Na3TeO4Cl (space group P-43m) / DFT-PBEsol / theoretical band gap 2.82 eV
GaAlSe3 (space group R3c) / DFT-PBEsol / shear modulus (Hill average) 31.65 GPa / Young's modulus (Hill average) 83.62 GPa / elastic constant C11 130.0 GPa / elastic constant C12 63.03 GPa / elastic constant C13 45.29 GPa
Al4AsP3 (space group Amm2) / PET-OMat-S+D3(BJ) (machine-learned potential) / lowest optical phonon at the zone centre (negative if imaginary) 77.26 cm⁻¹
ZnPb3S2Se2 (space group Pmm2) / DFT-r2SCAN / volume 26.4 Å³ per atom